[N12] La2Hf2O5Se2 in I4/mmm (remark: doubtful: it includes the strain energy of another functional's geometry): E_form = -3.09 eV atom⁻¹